Simulation summary

At the r2SCAN+rVV10 level, ScBeCsSe3 (space group Cmcm) shows a Cs 5p electron count per atom (filled states) of 6.0, a band center ε_5p − E_VBM of occupied Cs states of -8.28 eV, a Sc 3d electron count per atom (filled states) of 1.6, a Se 4p electron count per atom (filled states) of 4.7 and a band center ε_4p − E_VBM of occupied Se states of -2.20 eV.
At the r²SCAN level, Y8P4S3 (space group C2/m) shows an Y 4d electron count per atom (filled states) of 2.1, a P 3p electron count per atom (filled states) of 4.0, a barycentre of the filled part of the P 3p band referenced to the Fermi energy of -3.23 eV, a S 3p electron count per atom (filled states) of 4.7 and a barycentre of the filled part of the S 3p band referenced to the Fermi energy of -5.12 eV.
At the r²SCAN level, 3R-CuLaO2 shows a La 5d electron count per atom (filled states) of 1.2, a band center ε_5d − E_VBM of occupied La states of -3.13 eV, a La 4f electron count per atom (filled states) of 0.2, a band center ε_4f − E_VBM of occupied La states of -2.06 eV, a Cu 3d electron count per atom (filled states) of 9.5 and a band center ε_3d − E_VBM of occupied Cu states of -1.04 eV.
At the r²SCAN level, LiPN2 (space group I-42d) shows a P 3p electron count per atom (filled states) of 1.5, a band center ε_3p − E_VBM of occupied P states of -6.33 eV, a N 2p electron count per atom (filled states) of 4.5 and a band center ε_2p − E_VBM of occupied N states of -2.94 eV.